Computed values

ScGe (space group Pnma) by PET-MAD-S 1.6 (machine-learned potential) → volume 19.1 Å³/atom
BaPdZn2 (space group Cmcm), Ag substituting for Pd, 1 in 8 by r2SCAN meta-GGA → lattice constant a 4.201 Å, lattice constant b 11.63 Å, lattice constant c 7.731 Å, mean distance from the doped site to its 6 nearest neighbours 2.667 Å, change in volume per atom 0.793 %